Compound  Symmetry  Case  Functional  Result
zincblende tin carbide  -  +0.8% [110] uniaxial strain  DFT (PBEsol)  density 6.775 g/cm³; mean distance to the nearest neighbour 2.181 Å; shortest distance from C to its first shell of neighbours 2.181 Å; longest distance from C to its first shell of neighbours 2.186 Å; mean transverse strain -0.123 %
MgZnSSe  #156  -  DFT (PBEsol)  density 3.708 g/cm³; mean distance to the nearest neighbour 2.419 Å; lattice constant a 3.973 Å; lattice constant c 6.576 Å; mean distance from the Zn site to its 4 nearest neighbours 2.405 Å
B2NP  #160  -  DFT (PBE)  density 3.118 g/cm³; mean distance to the nearest neighbour 1.694 Å; lattice constant a 2.914 Å; lattice constant c 14.47 Å
lithium metaplumbate (Li2PbO3)  #36  -  DFT (PBEsol)  density 5.967 g/cm³; mean distance to the nearest neighbour 1.971 Å; lattice constant a 10.25 Å; lattice constant b 5.632 Å; lattice constant c 5.189 Å; mean distance from the Pb site to its 4 nearest neighbours 2.094 Å
IrFeCoSi  F-43m  -  DFT (LDA)  density 11.93 g/cm³; mean distance to the nearest neighbour 2.474 Å; lattice constant a 5.714 Å; mean distance from the Ir site to its 8 nearest neighbours 2.474 Å
Ga7AlN8 (gallium aluminum nitride)  #8  -  DFT (r2SCAN)  density 5.785 g/cm³; mean distance to the nearest neighbour 1.927 Å; lattice constant a 10.32 Å; lattice constant b 6.346 Å; lattice constant c 7.539 Å; β of the conventional cell 133.2 °
KInSe2 (potassium indium selenide)  #122  -  DFT (PBE)  density 3.756 g/cm³; mean distance to the nearest neighbour 2.792 Å; lattice constant a 7.564 Å; lattice constant c 9.637 Å; mean distance from the K site to its 4 nearest neighbours 3.300 Å
CSi3  #160  -  DFT (PBEsol)  density 2.825 g/cm³; mean distance to the nearest neighbour 2.012 Å; lattice constant a 3.295 Å; lattice constant c 18.06 Å; mean distance from the C site to its 4 nearest neighbours 1.962 Å